Calculated properties

- GdTaO4 (space group P2/c), +3% shear strain between [010] and [100]: PBEsol (remark: without LO-TO splitting) top zone-centre optical mode 793 cm⁻¹